1. MgCd<sub>5</sub>S<sub>2</sub>Se<sub>4</sub> in P3m1, no. 156: PET-OMat-S (machine-learned potential) (remark: without LO-TO splitting) maximum zone-center phonon frequency (no LO-TO splitting) 289 1/cm